Computed values

[r2SCAN+D3(BJ)] cesium lithium gallium sulfide (CsLiGa2S4) in I-4, no. 82: orientationally averaged electronic relative permittivity εr,∞ = 4.526, directionally averaged long-wavelength refractive index = 2.127, linear birefringence (e-ray index minus o-ray index) = -0.051
[optPBE-vdW] hafnium telluride (HfTe2) in P6_3mc, no. 186: lowest Γ-point phonon frequency excluding acoustic modes (imaginary reported as negative) = 13.67 cm⁻¹
[TPSS] Ir2RhAl3 intermetallic in Cmmm, no. 65, +2% (001) biaxial strain: density of states N(E) averaged over approximately EF ± 0.2 eV = 0.380 states/eV per atom
[DFT-PBEsol] Ta2Pt3 in Fmmm: density of states N(E) averaged over approximately EF ± 0.4 eV = 0.580 states/eV per atom, highest phonon frequency at q = 0 for the cell used in the calculation = 205.6 cm⁻¹
[MS-PBEl] Sn2Ge3C in Imm2: formation energy = 0.44 eV/atom
[B3LYP] BaSr3AsSe2I in Pm, no. 6: G_VRH = 20.70 GPa, Young's modulus (Voigt–Reuss–Hill average) = 51.35 GPa, highest phonon frequency at q = 0 for the cell used in the calculation = 152.8 cm⁻¹, energy relative to the composition-weighted average of Ba4AsSe2I and Sr4AsSe2I in their P2/m forms = 8.290 meV atom⁻¹, ν (Hill average) = 0.240, longitudinal acoustic velocity (polycrystalline average) = 3.716 km s⁻¹
[DFT-PBEsol] Ca4NAsTe in Cmcm: effective mass of electrons = 0.30 m_0
[PBEsol+DMFT] silver copper chloride (AgCuCl6) in R-3, no. 148: max. long-lived d moment (PM state) = 0.004 Bohr magnetons, largest equal-time local magnetic moment of any d shell = 0.296 Bohr magnetons
[AM05] iron gallium silicide (Fe3GaSi2) in P6/mmm, no. 191, +1.6% (0001) biaxial strain, out-of-plane dimension fixed: density of states N(E) averaged over approximately EF ± 0.4 eV = 0.575 states/eV per atom, maximum spin magnetic moment on a single atom = 1.568 Bohr magnetons
[HSE06+D3(BJ)] indium aluminum sulfide (InAlS3) in R3m, no. 160, +0.75% (0001) biaxial strain: computed band gap Eg = 2.78 eV
[DFT (r2SCAN)] strontium iridium palladium nitride (Sr2IrPdN2) in Pmmm, no. 47: density of states N(E) averaged over approximately EF ± 0.2 eV = 0.349 states/eV per atom, directionally averaged bare plasma frequency = 4.794 eV, product of resistivity and electron mean free path, averaged over directions = 15.46 10⁻¹⁶ Ω m²
[DFT-PBEsol] GaAl5N3P3 in P3m1, no. 156 (remark: without LO-TO splitting): highest phonon wavenumber at q = 0 (without LO–TO splitting) = 716 cm⁻¹